Task: estimate the B3LYP-D4/C-PCM with no outer waters result for the monoanion [GeF2(OH)3]⁻ in water solution (singlet trigonal-bipyramidal complex).
Answer: highest harmonic wavenumber 3790 cm-1

Q: What does B3LYP-D4/C-PCM with no outer waters give for the aqueous [Ga(H2PO4)2(H2O)4]⁺ ion (octahedral, singlet, ligand bound by 2 phosphoryl O, protonated at phosphoryl O ×4; ligand, in any protonation state: phosphate)?
A: The highest harmonic wavenumber is 3790 cm-1.

Q: What does B3LYP-D4/C-PCM with no outer waters give for the aqueous [RuF(OH)(H2O)4]²⁺ ion (octahedral triplet, two unpaired electrons)?
A: The highest harmonic wavenumber is 3759 cm-1.

Q: What does B3LYP-D4/C-PCM with no outer waters give for the water-solvated anion CH3O3S⁻ (singlet; ligand, in any protonation state: methanesulfonate)?
A: The highest harmonic wavenumber is 3170 cm-1.

Q: What does B3LYP-D4/C-PCM with no outer waters give for NH3OH(1+) (solvent: water) (singlet, protonated at O on N and amine N; ligand, in any protonation state: hydroxylamine)?
A: The highest harmonic wavenumber is 3694 cm-1.

Task: estimate the B3LYP-D4/C-PCM with no outer waters result for the aqueous [Al(NO3)(OH)(H2O)4]⁺ ion (octahedral, singlet, ligand bound by 1 O; ligand, in any protonation state: nitrate).
Answer: highest harmonic wavenumber 3855 cm-1

Q: What does B3LYP-D4/C-PCM with no outer waters give for the aqueous [Hf(C6H6O7)(H2O)5]²⁺ ion (dodecahedral, singlet, ligand bound by 1 alcohol OH and 2 carboxyl O, protonated at carboxyl O and coordinated alcohol O; ligand, in any protonation state: citrate)?
A: The highest harmonic wavenumber is 3824 cm-1.

Task: estimate the B3LYP-D4/C-PCM with no outer waters result for aqueous [Ru(NO3)2(H2O)4]⁺ (octahedral, doublet, ligand bound by 2 O; ligand, in any protonation state: nitrate).
Answer: highest harmonic wavenumber 3779 cm-1

Task: estimate the B3LYP-D4/C-PCM with no outer waters result for the monoanion [Pd(OH)3(H2O)]⁻ in water solution (square planar, S = 0).
Answer: highest harmonic wavenumber 3809 cm-1

Task: estimate the B3LYP-D4/C-PCM with no outer waters result for aqueous-phase [Ni(H2PO4)2(H2O)4] (octahedral, triplet, ligand bound by 2 phosphoryl O, protonated at phosphoryl O ×4; ligand, in any protonation state: phosphate).
Answer: highest harmonic wavenumber 3822 cm-1

Q: What does B3LYP-D4/C-PCM with no outer waters give for the aqueous [Ni(C9H6NO)(H2O)4]⁺ ion (octahedral, triplet, ligand bound by 1 phenolic O and 1 ring N; ligand, in any protonation state: 8-hydroxyquinolinate)?
A: The highest harmonic wavenumber is 3828 cm-1.

Q: What does B3LYP-D4/C-PCM with no outer waters give for the [Ru(C2H7NO)(H2O)4]³⁺ complex in water (octahedral, doublet, ligand bound by 1 alcohol OH and 1 amine N, protonated at coordinated alcohol O; ligand, in any protonation state: ethanolamine)?
A: The highest harmonic wavenumber is 3792 cm-1.

Task: estimate the B3LYP-D4/C-PCM with no outer waters result for the monoanion [BiF4(H2O)]⁻ in water solution (distorted square-pyramidal geometry, singlet state).
Answer: highest harmonic wavenumber 3829 cm-1

Task: estimate the B3LYP-D4/C-PCM with no outer waters result for aqueous [Si(C6H4O2)2(OH)2]²⁻ (octahedral, singlet, ligand bound by 4 phenolic O; ligand, in any protonation state: catecholate).
Answer: highest harmonic wavenumber 3835 cm-1

Task: estimate the B3LYP-D4/C-PCM with no outer waters result for the aqueous [RuF(OH)5]²⁻ ion (octahedral triplet, two unpaired electrons) (remark: a species may have a lower form).
Answer: highest harmonic wavenumber 3775 cm-1

Task: estimate the B3LYP-D4/C-PCM with no outer waters result for the aqueous [Y(C2H4NO2)(H2O)6]²⁺ ion (dodecahedral, singlet, ligand bound by 1 amine N and 1 carboxyl O; ligand, in any protonation state: glycinate).
Answer: highest harmonic wavenumber 3839 cm-1

Q: What does B3LYP-D4/C-PCM with no outer waters give for aqueous [In(C7H6N2)(OH)(H2O)4]²⁺ (octahedral, singlet, ligand bound by 1 ring N, protonated at ring N; ligand, in any protonation state: benzimidazole)?
A: The highest harmonic wavenumber is 3812 cm-1.

Q: What does B3LYP-D4/C-PCM with no outer waters give for the aqueous [Hf(C6H4O2)(OH)4]²⁻ ion (octahedral, singlet, ligand bound by 2 phenolic O; ligand, in any protonation state: catecholate)?
A: The highest harmonic wavenumber is 3835 cm-1.

Task: estimate the B3LYP-D4/C-PCM with no outer waters result for the aqueous [TaO(OH)5]²⁻ ion (singlet state, octahedral geometry).
Answer: highest harmonic wavenumber 3825 cm-1

Task: estimate the B3LYP-D4/C-PCM with no outer waters result for the monoanion [VO2(H2PO4)(OH)]⁻ in water solution (tetrahedral, singlet, ligand bound by 1 phosphoryl O, protonated at phosphoryl O ×2; ligand, in any protonation state: phosphate).
Answer: highest harmonic wavenumber 3761 cm-1

Q: What does B3LYP-D4/C-PCM with no outer waters give for the aqueous [PO3(OH)]²⁻ ion (tetrahedral configuration, multiplicity 1)?
A: The highest harmonic wavenumber is 3783 cm-1.

Q: What does B3LYP-D4/C-PCM with no outer waters give for a molecule of C6H6O in an aqueous environment (singlet; ligand, in any protonation state: phenolate)?
A: The highest harmonic wavenumber is 3772 cm-1.

Q: What does B3LYP-D4/C-PCM with no outer waters give for the [Ir(NH3)2(H2O)4]³⁺ complex in water (singlet state, octahedral geometry)?
A: The highest harmonic wavenumber is 3774 cm-1.

Q: What does B3LYP-D4/C-PCM with no outer waters give for aqueous [NiCl3(OH)(H2O)]²⁻ (distorted trigonal bipyramidal, triplet) (remark: a species may have a lower form)?
A: The highest harmonic wavenumber is 3798 cm-1.

Q: What does B3LYP-D4/C-PCM with no outer waters give for the aqueous [Ru(NO3)(H2O)5]²⁺ ion (octahedral, doublet, ligand bound by 1 O; ligand, in any protonation state: nitrate)?
A: The highest harmonic wavenumber is 3775 cm-1.

Q: What does B3LYP-D4/C-PCM with no outer waters give for aqueous [TiO(CH4N2O)(OH)2(H2O)2] (distorted octahedral, singlet, ligand bound by 1 carbonyl O; ligand, in any protonation state: urea)?
A: The highest harmonic wavenumber is 3844 cm-1.

Q: What does B3LYP-D4/C-PCM with no outer waters give for the monoanion [NbOF3(OH)(H2O)]⁻ in water solution (S = 0 state in a distorted octahedral environment)?
A: The highest harmonic wavenumber is 3831 cm-1.

Task: estimate the B3LYP-D4/C-PCM with no outer waters result for the aqueous [IrCl(OH)(H2O)4]⁺ ion (singlet state, octahedral geometry).
Answer: highest harmonic wavenumber 3780 cm-1

Task: estimate the B3LYP-D4/C-PCM with no outer waters result for [MnF6]³⁻(aq) (octahedral geometry, quintet state).
Answer: highest harmonic wavenumber 485 cm-1

Q: What does B3LYP-D4/C-PCM with no outer waters give for aqueous [SrCl(H2O)7]⁺ (square antiprismatic, singlet)?
A: The highest harmonic wavenumber is 3849 cm-1.

Task: estimate the B3LYP-D4/C-PCM with no outer waters result for a molecule of NH2OH in an aqueous environment (singlet, protonated at O on N; ligand, in any protonation state: hydroxylamine).
Answer: highest harmonic wavenumber 3778 cm-1

Q: What does B3LYP-D4/C-PCM with no outer waters give for aqueous-phase [Si(C6H6O7)(OH)2(H2O)] (trigonal bipyramidal, singlet, ligand bound by 1 alcohol O and 1 carboxyl O, protonated at carboxyl O ×2; ligand, in any protonation state: citrate)?
A: The highest harmonic wavenumber is 3812 cm-1.